- chromium(III) sulfate (space group R-3), (0001)-oriented surface, Cr-terminated, with 3 O beneath: r2SCAN+U outer atoms move out from slab middle (Cr) -0.73 Å
- ScAlCO (space group P6₃mc), zirconium incorporated on the scandium sublattice: r2SCAN with HSE06 band edges zero phonon line (hole capture at charge 0) 1.81 eV, relaxation energy (hole capture at charge 0) 0.24 eV, emission peak if radiative (hole capture at charge 0) 1.57 eV, emission width at 300 K (hole capture at charge 0) 0.26 eV
- HfZrAs₂Te₂ (space group Imm2), (010)-oriented surface, As-terminated, with HfZrTe₂ beneath: r2SCAN surface energy 0.38 J/m2
- cubic Y2O3 (space group Ia-3), N on O's site next to interstitial H: HSE06 binding energy (positive if they attract) (Fermi level at mid-gap) 1.85 eV, binding energy (positive if they attract) (Fermi level at the conduction band's bottom) -0.24 eV, binding energy (positive if they attract) (between neutral defects) 4.60 eV
- Cu₂ZnSiTe₃S (space group Cm), small hole polaron: r2SCAN (remark: no self-trapped carrier was found) trapping energy 0.00 eV
- diamond cubic silicon, oxygen interstitial next to a substitutional carbon dopant: HSE06 binding energy (positive if they attract) (C_Si(0) + O_i(0) → C_Si–O_i(0)) 0.56 eV
- CuAu-ordered Ga₀.₅Al₀.₅N, vanadium incorporated on the gallium sublattice: r2SCAN with HSE06 band edges transition level above valence band (+2/+1) 1.58 eV, transition level below conduction band (+2/+1) 2.59 eV, transition level above valence band (+1/0) 2.37 eV, transition level below conduction band (+1/0) 1.79 eV
- BaAu₂SiTe₄ (space group I222), (011)-oriented surface, terminated by half a layer of Ba, with Te beneath, from the bulk band edges: r2SCAN+rVV10 ionization potential 3.55 eV
- ordered Ge₀.₃₁₂₅Si₀.₆₈₇₅ (space group P1), nitrogen incorporated on the germanium sublattice, site 1a at 0.0 0.87 0.37: r2SCAN with HSE06 band edges zero phonon line (hole capture at charge -1) 0.68 eV, relaxation energy (hole capture at charge -1) 0.26 eV, mean phonon energy (hole capture at charge -1) 27 meV, lower bound on the Huang Rhys factor (hole capture at charge -1) 9.7, classical barrier to nonradiative capture (hole capture at charge -1) 0.16 eV, emission peak if radiative (hole capture at charge -1) 0.41 eV
- Cd₄BeS₅ (space group I-4), interstitial sulfur: r2SCAN with HSE06 band edges transition level above valence band (+2/+1) 0.44 eV, transition level below conduction band (+2/+1) 2.16 eV, transition level above valence band (+1/0) 0.84 eV, transition level below conduction band (+1/0) 1.75 eV
- ScRh₃ (space group Pm-3m), (111)-oriented surface, ScRh₃-terminated, with ScRh₃ beneath: r2SCAN work function 4.27 eV
- PdTe₅ (space group P2/m), (100)-oriented surface, Te-terminated, with Te and PdTe beneath: r2SCAN+rVV10 outer atoms move out from slab middle (Te) 0.08 Å
- AgCdInS₃ (space group Cm), vacant sulfur site, site 2a at 0.5 0 0.25: r2SCAN+rVV10 with HSE06 band edges transition level above valence band (+2/0) 0.06 eV, transition level below conduction band (+2/0) 1.20 eV
- half-Heusler TaCoSn, vacant cobalt site: r2SCAN with HSE06 band edges unpaired electrons (charge +3) 2, unpaired electrons (charge +2) 1, unpaired electrons (charge +1) 0.00
- Li₂Mg₂P₃O₉N (space group P2₁3), chlorine incorporated on the oxygen sublattice, site 12b at 0.01 0.89 0.21: r2SCAN with HSE06 band edges zero phonon line (hole capture at charge -1) 4.22 eV, relaxation energy (hole capture at charge -1) 2.17 eV, mean phonon energy (hole capture at charge -1) 46 meV, lower bound on the Huang Rhys factor (hole capture at charge -1) 47.0, classical barrier to nonradiative capture (hole capture at charge -1) 0.48 eV, emission peak if radiative (hole capture at charge -1) 2.05 eV
- magnesium metaphosphate (space group C2/c), nitrogen incorporated on the oxygen sublattice, site 8f at 0.08 0.11 0.15: r2SCAN with HSE06 band edges (remark: further charges may be stable) transition level above valence band (0/-1) 2.49 eV, transition level below conduction band (0/-1) 5.25 eV
- fluorite-type calcium fluoride, Pᵢ diffusion, q=+5: r2SCAN (remark: 7 of the search's elastic bands or relaxations gave no result, which could hide a lower path; In r2SCAN a form with the displaced host atom further from the guest, or the host further rearranged, lies up to 0.1 eV below the lowest compact form; In r2SCAN the search met a form with two or more host atoms on other elements' sites, 2.6 eV under the path's top) migration barrier (in all three dimensions) 2.88 eV
- Nb7Mo (space group P4/mmm), (001) surface, ending in Nb over Nb, Nb, Nb and Mo: r2SCAN work function 3.56 eV
- monoclinic hafnium oxide (space group P2₁/c), sulfur incorporated on the oxygen sublattice: HSE06 (remark: the host may rearrange around S_O(+6); S_O(+6) may not be converged) transition level above valence band (+6/+4) 1.02 eV, transition level below conduction band (+6/+4) 4.67 eV
- Lu₂O₂(O₂) (space group C2/m): r2SCAN with HSE06 band edges (remark: only lower bounds) p type limit above valence band -0.06 eV, n type limit below conduction band 3.17 eV
- Zn₂GeSiP₄ (space group I-4), (001)-oriented surface, terminated by half a layer of P, with ZnSi beneath, from the bulk band edges: HSE06 electron affinity 4.23 eV
- CaNbF7 (space group P21/m), (010) surface, ending in F over F and CaNbF3: r2SCAN outer atoms move out from slab middle (F) 0.16 Å
- Rh2O3(II)-type alumina, sulfur incorporated on the oxygen sublattice, site 8d at 0.15 0.39 0.4: DD-RSH-CAM (remark: further charges may be stable) transition level above valence band (+4/+2) 2.52 eV, transition level below conduction band (+4/+2) 6.81 eV, transition level above valence band (+2/0) 3.14 eV, transition level below conduction band (+2/0) 6.19 eV
- monoclinic ZrO2 (space group P21/c), vacancy of O next to a vacancy of Zr: HSE06 (remark: the host may rearrange around v_O–v_Zr(0)) net spin moment (charge 0) 0 μB
- magnesium orthosilicate (space group Cmc2₁), magnesium-on-silicon antisite: r2SCAN with HSE06 band edges (remark: further charges may be stable) zero phonon line (electron capture at charge -1) 4.57 eV, relaxation energy (electron capture at charge -1) 1.38 eV, mean phonon energy (electron capture at charge -1) 70 meV, lower bound on the Huang Rhys factor (electron capture at charge -1) 19.8, classical barrier to nonradiative capture (electron capture at charge -1) 1.84 eV, emission peak if radiative (electron capture at charge -1) 3.19 eV
- NaS2 (space group I-42d), N on S's site, site 16e at 0.12 0.65 0.65, in the growth that favours it most: r2SCAN with HSE06 band edges formation energy with Fermi level in mid gap 2.68 eV
- YTiGe (space group I4/mmm), (101)-oriented surface, terminated by half a layer of Y, with Ge beneath: r2SCAN work function 3.53 eV
- SrGe₂O₅ (space group P-1), (110)-oriented surface, terminated by 2 O, with O beneath: r2SCAN filled surface states above valence top 0.23 eV, tensile surface stress averaged over directions 1.5 N/m
- LaOS (space group Cmce), F on O's site, in the growth that favours it most: r2SCAN with HSE06 band edges (remark: further charges may be stable) formation energy with Fermi level at valence band top (charge +1) -0.06 eV
- Ho3Ag4Sn4 (space group Immm), (121) surface, ending in Ag over Sn: r2SCAN surface energy 0.95 J/m2
- AgAsSe₂ (space group R-3m), (11-20)-oriented surface, AgAsSe₂-terminated, with AgAsSe₂ beneath, from the bulk band edges: r2SCAN electron affinity 4.60 eV
- double perovskite Sr₂CaMoO₆, lanthanum incorporated on the calcium sublattice: r2SCAN with HSE06 band edges (remark: further charges may be stable) zero phonon line (electron capture at charge +2) 2.97 eV, relaxation energy (electron capture at charge +2) 1.26 eV, mean phonon energy (electron capture at charge +2) 53 meV, lower bound on the Huang Rhys factor (electron capture at charge +2) 23.7, classical barrier to nonradiative capture (electron capture at charge +2) 0.58 eV, emission peak if radiative (electron capture at charge +2) 1.71 eV